{"formula": "OsMnSi4", "sg": "P4/mmm", "xc": "HSE06 hybrid DFT", "bulk modulus [GPa]": 206}
{"formula": "InNb4C2S", "sg": "P-6m2", "xc": "GGA-PBEsol", "bulk modulus [GPa]": 189}